Computed values

Compound & Symmetry & Case & observed & Method & Result \\
\hline
RhAgCs$_2$Cl$_6$ & Fm$\bar{3}$m & - & - & r²SCAN+rVV10, averaged at 300 K & mean hole mass 4.92 mₑ \\
MgMn2O4 & I41/amd & - & - & r²SCAN+U & energy above competing phases -5 meV/atom \\
Cu$_2$ScLi$_3$Ge$_2$ & I$\bar{4}$2d & - & - & GGA-PBE & density 4.97 g/cm³; energy above competing phases 32 meV/atom; cohesive energy 3.33 eV/atom; states at Fermi level 0.09 per eV per atom \\
Ga$_7$Ni$_3$ & Im$\bar{3}$m & - & - & GGA-PBE & energy of formation -0.32 eV per atom \\
Ni$_4$CuO$_8$ & R$\bar{3}$m & - & - & r2SCAN meta-GGA & net moment 0.08 μB per atom \\
Na$_3$AlB$_2$O$_6$ & P$\bar{1}$ & - & - & r2SCAN meta-GGA & energy of formation -2.52 eV per atom \\
LaLi$_2$As$_2$ & P$\bar{3}$m1 & - & - & r2SCAN meta-GGA & volume 23.3 Å³ per atom \\
LiBaTaSe4 & I-4 & - & - & DD-r²SCANH with spin-orbit coupling & excess of the least direct gap over the band gap by DD-r2SCANH 0.00 eV \\
Rb2Au2Si & Fd-3m & - & - & GGA-PBE & volume 34.6 Å³ per atom \\
Rb4Cu4Br8Cl3 & P4/mmm & no spin & - & r²SCAN+rVV10 & density 4.42 g/cm³; cohesive energy 3.06 eV/atom; states at Fermi level 0.276 per eV per atom \\
FePSe & P21/c & - & - & HSE06 hybrid DFT & computed band gap 0.95 eV \\
LaTlOSe & P2$_1$/m & - & - & r²SCAN+rVV10 & energy of formation -2.27 eV per atom \\
IrTeI & Pnma & - & - & HSE06 hybrid DFT & computed band gap 1.49 eV \\
stannite CdCu$_2$SiTe$_4$ & - & - & - & r²SCAN+rVV10 & volume 27.6 Å³ per atom \\
Ca2TiTaO6 & P21/m & - & - & r²SCAN+U & computed band gap 0.89 eV \\
ferric oxide & C2/m & - & Fe2O3 (maghemite): saturation magnetisation 0.52 T; Fe2O3 (α, corundum, R-3c): ordered moment 5 μB (for Fe) & r²SCAN+U & largest atomic moment 3.95 μB; magnetisation 0.00 T; lead of parallel spins over the best other order -103 meV per magnetic atom \\